{"formula": "triclinic ZrV2S5", "sg": "P-1, #2", "xc": "r²SCAN+rVV10", "crystal density [g/cm³]": 3.83, "energy relative to competing phases [meV/atom]": 26, "atomisation energy per atom [eV per atom]": 5.34, "DOS at the Fermi level [per eV per atom]": 0.07}
{"formula": "NiMo3Te4", "sg": "P-1", "xc": "r²SCAN+rVV10", "net spin moment [μ_B/atom]": 0.00}
{"formula": "orthorhombic BaYZrPdAu", "sg": "Cmcm, #63", "xc": "r2SCAN", "largest site-resolved magnetic moment [μB]": 0.24, "Js [T]": 0.00, "abs(P(EF)) [%]": 0.00, "E(lowest non-FM order) − E(FM) [meV per magnetic atom]": -20}
{"formula": "AcS2", "sg": "P4/mbm", "xc": "r2SCAN", "V/N [Å^3/atom]": 25.6}
{"formula": "monoclinic TeS7", "sg": "P2_1, #4", "xc": "r²SCAN+rVV10", "modulus of rigidity (G) [GPa]": 5, "elastic modulus (E) [GPa]": 14}
{"formula": "BaSc2Sn3", "sg": "P-3m1", "xc": "r2SCAN", "crystal density [g/cm³]": 5.36, "energy relative to competing phases [meV/atom]": 160, "atomisation energy per atom [eV per atom]": 3.90, "DOS at the Fermi level [per eV per atom]": 0.52}
{"formula": "cubic ordered W0.5Mo0.5Mn", "sg": "Fm-3m, #225", "xc": "r2SCAN", "largest site-resolved magnetic moment [μB]": 2.48, "Js [T]": 0.58, "abs(P(EF)) [%]": 59, "E(lowest non-FM order) − E(FM) [meV per magnetic atom]": 74}
{"formula": "orthorhombic TiCu3Au2", "sg": "Cmce, #64", "xc": "r2SCAN", "formation energy per atom [eV per atom]": -0.21}
{"formula": "tetragonal Nb2HgZn2Al2Si2", "sg": "I4/mmm, #139", "xc": "r2SCAN", "crystal density [g/cm³]": 7.11, "energy relative to competing phases [meV/atom]": 306, "atomisation energy per atom [eV per atom]": 3.70, "DOS at the Fermi level [per eV per atom]": 0.39}
{"formula": "triclinic Ag2TaNbTe5", "sg": "P-1, #2", "xc": "r²SCAN+rVV10", "formation energy per atom [eV per atom]": -0.34}
{"formula": "cubic MgTi3O4", "sg": "Pm-3m, #221", "xc": "r²SCAN+U", "formation energy per atom [eV per atom]": -2.59}
{"formula": "AgScMoO5", "sg": "Cmce", "xc": "r²SCAN+rVV10", "theoretical smallest valence-to-conduction band separation at the same k-point [eV]": 2.26}
{"formula": "tetragonal MgNH (magnesium imide)", "sg": "P4/nmm, #129", "case": "NM calculation", "xc": "r2SCAN", "crystal density [g/cm³]": 1.92, "atomisation energy per atom [eV per atom]": 3.66}
{"formula": "cubic PrH3 (praseodymium(III) hydride)", "sg": "P2_13, #198", "xc": "r2SCAN", "remark": "4f moments left out", "net spin moment [μ_B/atom]": 0.00}
{"formula": "monoclinic MgPtP2", "sg": "P2/m, #10", "xc": "the learned potential PET-MAD, at its own relaxed structure and not DFT's", "MLIP-relaxed volume [Å^3/atom]": 17.92, "MLIP formation energy (MLIP-relaxed structures) [eV per atom]": -0.589, "formation energy with respect to competing phases, with relaxations and energies from the same ML interatomic potential [meV/atom]": 230}
{"formula": "hexagonal Au5Ge3F", "sg": "P-62m, #189", "xc": "r2SCAN", "V/N [Å^3/atom]": 17.3}